Task: estimate the DFT-r2SCAN result for a Zn atom (neighbours O at 1.92, 2.00, 2.05 and 2.05 Å; H at 1.90 Å; nearest metal Ga at 3.00 Å; 1.9 Å from the defect) at interstitial H (charge 0; as H on metal; nearest metals Zn at 1.9 Å, In at 2.1 Å, In at 2.4 Å, Zn at 2.8 Å and In at 3.3 Å) in amorphous mixed oxide of indium, gallium and zinc in the atomic proportions 3:1:2 (remark: a learned potential made the glass; the structure isn't a minimum in HSE06; this form is never the stable one in HSE06).
Answer: s-projected atomic spin population (PAW sphere) -0.006 electrons, p spin population ρp inside the atom's PAW sphere -0.007 electrons and d-orbital spin population in the atom's PAW sphere 0.055 electrons

Task: estimate the ωB97M-V/SMD//B3LYP-D4 result for aqueous-phase Ge–H bond breaking by the HF2⁻ ion in GeH(GeH3)F-H (a molecular model of germanium) (3 extra explicit H2O, [etchant] = 1 M, associative alternative to the lowest pathway found) (remark: this method missed its lab check; rough, as a constrained structure stands in for a saddle; ωB97M-V's barriers for Ge and SiGe are far above those from measured etch rates).
Answer: overall free-energy barrier ΔG‡ (25 °C, largest climb from the reactants or any earlier minimum) 123.7 kJ mol⁻¹

Q: What does LC-ωPBE-D3(BJ)/SMD//B3LYP-D4 with no outer waters give for the formation of [Hg(C2H5NO2)(OH)]⁺ from [Hg(H2O)6]²⁺ and C2H4NO2⁻ with release of 5 H2O in aqueous solution (ligand, in any protonation state: glycinate) (remark: the same calculation in ωB97M-V/SMD missed its lab check; the method's mean absolute error on like measurements is 8.8 log units)?
A: The base-10 logarithm of the binding constant K at 25 °C is 22.9.

Q: What does rev-vdW-DF2 give for S on Se's site in free-standing monolayer 2H-MoSe2 (remark: not checked against measurements)?
A: The formation energy when neutral (from α-S and solid Se) is -0.42 eV.

Q: What does RPBE//rev-vdW-DF2 give for the reaction ring-C6* → chain-C6* on Ni/Si-terminated NiSi(111) (chain-C6: a chain of bare carbon atoms, ring-C6: a ring of bare carbon atoms) (remark: the surface itself rearranges)?
A: The activation barrier relative to the adsorbed reactant is 2.23 eV.

Task: estimate the transition-state theory with Eckart tunneling on CCSD(T)//ωB97X-D3(BJ) result for Rh(CH2CHCH2)(CO)2 + H2O → RhH(CH2CHCH2)(OH)(CO)2 (gas phase, oxidative addition) (remark: the same calculation in ωB97M-V missed its lab check on rates; may be far slower at low pressure; its basis overbinds saddles with such heavy atoms, so the barrier is probably too low).
Answer: base-10 logarithm of the limiting high-pressure rate constant k∞ in cm³ molecule⁻¹ s⁻¹ at 100 °C -37.6, base-10 logarithm of the limiting high-pressure rate constant k∞ in cm³ molecule⁻¹ s⁻¹ at 200 °C -32.5, base-10 logarithm of the limiting high-pressure rate constant k∞ in cm³ molecule⁻¹ s⁻¹ at 300 °C -29.1 and base-10 logarithm of the limiting high-pressure rate constant k∞ in cm³ molecule⁻¹ s⁻¹ at 400 °C -26.7

Task: estimate the HSE06 on r²SCAN geometries result for an O atom (bonded to 2 In and 2 Zn at 1.95 to 2.30 Å) in amorphous mixed oxide of indium, gallium and zinc in the atomic proportions 2:1:1 (pristine structure from quench run 4) (remark: such values missed their lab check; a learned potential made the glass).
Answer: ¹⁷O quadrupole coupling constant (C_Q) 2.45 MHz

Q: What does DFT-PBEsol give for MnP-type RhSb (r2SCAN cell and atomic positions, with c > a > b)?
A: The Fermi velocity averaged over the Fermi surface is 4.90 ×10⁵ m/s.

Q: What does a collision-limit estimate on PBE0-D3(BJ) give for the gas-phase reaction ZrCl3(NiPr2) → ZrCl3 + NiPr2 (remark: not checked against measurements)?
A: The log10 of the upper-bound first-order rate constant (s⁻¹) in the high-pressure limit at 200 °C is -21.3, the log10 of the upper-bound first-order rate constant (s⁻¹) in the high-pressure limit at 300 °C is -14.1 and the log10 of the upper-bound first-order rate constant (s⁻¹) in the high-pressure limit at 400 °C is -9.0.

Q: What does r²SCAN+rVV10 give for SiBr4 adsorbed on bare NiAl(110) (coverage 1.08 per nm², reacted: split into SiBr3 (on Al and Ni) and Br (on Al and Ni), 1 Br-Si bond opened) (remark: this method missed its lab check; other products may be lower)?
A: The E_ads for reactive adsorption from the gas phase (negative if exothermic) is -2.12 eV.

Q: What does r²SCAN-D4//ωB97X-D3(BJ) give for gas-phase dissociative attachment (e + As(OH)2 → OH + As(OH)⁻) (remark: not checked against measurements)?
A: The thermochemical threshold at 0 K is 2.72 eV.

Task: estimate the DFT-r2SCAN result for an O atom (bonded to 5 In at 2.10 to 2.64 Å) in am-In2O3 (pristine structure from quench run 2) (remark: such values missed their lab check; a learned potential made the glass).
Answer: ¹⁷O quadrupole coupling constant (C_Q) 1.78 MHz and quadrupolar asymmetry parameter ηQ 0.82

Q: What does DFT-PBEsol give for Pca2₁ Hf0.5Zr0.5O2 with 6.25% Sr on cation sites, compensated by vacancies on 3.12% of O sites (fully relaxed, one Hf15Zr15Sr2O62 special quasirandom structure (SQS), single-domain, x_1 along the long axis and x_3 along P, with P referenced to fluorite) (remark: not checked against measurements)?
A: The C11 is 340 GPa, the C22 is 337 GPa, the C33 is 342 GPa, the C23 is 115 GPa, the C13 is 111 GPa and the C12 is 136 GPa.

Q: What does r²SCAN+rVV10 give for the removal of one surface atom as SiCl(g) on originally adsorbate-free Si(100) with buckled dimer rows in p(2×2) order, with 1.7 Cl nm⁻² added by adsorption (1.18 nm² surface cell) (remark: not checked against measurements; an upper bound)?
A: The lowest removal energy found among the sites, with any ligands supplied by the surface is 5.92 eV.

Task: estimate the ωB97X-D3(BJ) result for gaseous Rh(NH2) (name: amidorhodium).
Answer: mode 1 harmonic frequency (6 modes sorted low to high) 177 cm⁻¹, mode 2 harmonic frequency (6 modes sorted low to high) 607 cm⁻¹, mode 3 harmonic frequency (6 modes sorted low to high) 648 cm⁻¹, mode 4 harmonic frequency (6 modes sorted low to high) 1556 cm⁻¹, mode 5 harmonic frequency (6 modes sorted low to high) 3568 cm⁻¹ and mode 6 harmonic frequency (6 modes sorted low to high) 3669 cm⁻¹

Task: estimate the one-shot HSE06 on r²SCAN+rVV10 orbitals and geometries result for a free-standing (110) film of 8 cation layers cut from monoclinic (P21/c) ZrO2 (with 5 H2O taken up on each face per 39 Å² cell) (remark: not checked against measurements; some molecules are loosely bound and turn easily; sensitive to the arrangement of H).
Answer: ionization energy shift with respect to the bare film (referenced to the bulk band edge, average of both faces) 0.68 eV

Q: What does DLPNO-CCSD(T)/CBS//B3LYP-D4 plus ωB97M-V/SMD solvation give for Si–H bond cleavage in Si(OH)F2-H by HF in aqueous solution (1 M etchant, 3 more waters treated explicitly, associative channel) (remark: this method missed its lab check; the change with temperature is unreliable)?
A: The base-10 logarithm of the per-bond Eyring rate in s⁻¹ at 80 °C and an etchant concentration of 1 mol L⁻¹ is 1.3.

Task: estimate the DFT-PBEsol result for the band of the torsion of OH bonded to Hf (mixed with the Hf-O stretch of OH bonded to Hf; one mode per cell) at the reacting site before the step O-H* + SiMe3Cl → O-SiMe3* + HCl on hydroxylated monoclinic HfO2(-111) with terminal and bridging OH densities of 2.3 and 2.3 nm⁻² respectively (cell area 1.3 nm²) (remark: not checked against measurements).
Answer: infrared intensity I⊥ (per cell, field perpendicular to the surface plane) 39 km/mol

Q: What does rev-vdW-DF2 give for the reaction Ir(MeCp)(chd)* → Ir(chd)* + (MeCp)* on Ir(111) precovered with 5.0 O per nm² (1.61 nm² cell, chd: 1,3-cyclohexadiene) (remark: this method missed its lab check on clean surfaces' barriers; the barrier may be too high, as the path starts above the reactants' lowest state; DFT didn't follow the whole path)?
A: The activation barrier relative to the adsorbed reactant is 0.79 eV.

Q: What does optB88-vdW//rev-vdW-DF2 give for the reaction Ti(Cp)* → Ti(cyclo[CCHCHCHCH])* + H* on Si/Ti-terminated C54-TiSi2(131) (axes a < b < c) (remark: the same calculation in rev-vdW-DF2 missed its lab check)?
A: The activation barrier relative to the adsorbed reactant is 0.97 eV.

Q: What does RPBE//rev-vdW-DF2 give for the reaction Nb(N(CH3)2)5(g) + Si2H6(g) → NbSi2(s) + 5 CH3NCH2(g) + 11/2 H2(g) (remark: this method missed its lab check, putting depositions too far uphill)?
A: The electronic reaction energy ΔEr is 3.02 eV, the reaction free energy at 200 °C with each gas at 1 bar is -3.56 eV, the reaction free energy at 300 °C with each gas at 1 bar is -4.73 eV and the reaction free energy at 400 °C with each gas at 1 bar is -5.91 eV.

Q: What does ωB97M(2)//PBE0-D3(BJ) give for the gas-phase reaction Al(CH3CH(CH2)CH3)2(MeCp) → Al(CH3CH(CH2)CH3)(MeCp)(CH3) + CH3CHCH2 (remark: the same calculation in ωB97M-V missed its lab check on main-group barriers; a bond opens before this saddle, over an unknown barrier)?
A: The enthalpy barrier at 298 K for one step is 181.4 kJ mol⁻¹.

Task: estimate the DFT-PBEsol result for the In impurity on the (111) surface of palladium (Fm-3m) (stepped (332) slab, no reconstruction, step type: B (close-packed, triangular microfacet), terrace width: 12.7 Å, coverage: 1 In per 8.2 Å of step, adatom site: terrace hcp).
Answer: height relative to the unrelaxed terrace 2.12 Å and minimum In-Pd distance 2.65 Å

Task: estimate the LAK on r²SCAN geometries result for a Ga atom (bonded to 4 O; 2.91 Å from the defect) at interstitial H (charge +1; as a hydroxyl; nearest metals In at 2.5 Å, Zn at 2.5 Å, Zn at 2.5 Å, Ga at 2.9 Å and In at 3.2 Å) in amorphous mixed oxide of indium, gallium and zinc in the atomic proportions 1:1:2 (remark: such values missed their lab check; a learned potential made the glass).
Answer: ⁷¹Ga NMR quadrupolar coupling parameter C_Q -13.0 MHz